{"compound": "ordered Cd0.5Hg0.5S0.5Te0.5", "space_group": "Pmm2", "system": "(001)-plane biaxial strain: -1%", "method": "PET-MAD-S 1.6 (machine-learned potential)", "strain energy [meV/atom]": 0.802, "mean in-plane stress (negative in compression) [GPa]": -0.429}